An ordered monolayer of the silanetriol C12H28O3Si (O-H* + R-Si(OH)3 → O-Si(OH)2R* + H2O, R = dodecyl) on (101) surface of α-cristobalite SiO2 with a single-silanol density of 4.9 nm⁻² (1-molecule cell, 2.45 molecules/nm²) was studied in BEEF-vdW on rev-vdW-DF2 geometries (remark: not checked against measurements; the silanes aren't cross-linked), where its reaction energy per molecule relative to the uncoated surface and gas-phase molecules (negative = favorable) equals -1.37 eV.

Within rev-vdW-DF2, an ordered monolayer of the sulfonic acid C18H38O3S (R-SO3H → RSO3* + H*, R = octadecyl, H* on a surface anion) on clean (001) surface of monoclinic WO3 (2-molecule cell, 3.69 molecules/nm²) (remark: not checked against measurements) is found to have a reaction energy per molecule relative to the uncoated surface and gas-phase molecules (negative = favorable) of -2.71 eV and a grafting energy per unit area from the vapour onto the ungrafted surface (negative = favourable) of -10.0 eV/nm².

An ordered monolayer of the thiol C11H25NS (R-SH → RS* + ½ H2, R = 11-aminoundecyl) on bare Au(111) (4.58 molecules per nm², 1 per cell) was studied in rev-vdW-DF2 (remark: not checked against measurements; without the metal adatoms that real thiolates bind; without the herringbone reconstruction), where its reaction energy per molecule relative to the uncoated surface and gas-phase molecules (negative = favorable) equals -1.54 eV and its grafting energy per unit area from the vapour onto the ungrafted surface (negative = favourable) equals -7.0 eV/nm².

Within rev-vdW-DF2, an ordered monolayer of the alcohol C8H18O (R-OH → RO* + H*, R = octyl, H* on a surface anion) on pristine Cu2O(111) (3-molecule cell, 4.84 molecules/nm²) (remark: not checked against measurements; a non-stoichiometric surface may be more stable; not every molecule is bonded to the surface; protons moved, so the layer isn't quite the equation's product; includes a rearrangement of the surface) is found to have a reaction energy per molecule relative to the uncoated surface and gas-phase molecules (negative = favorable) of -1.65 eV and a grafting energy per unit area from the vapour onto the ungrafted surface (negative = favourable) of -8.0 eV/nm².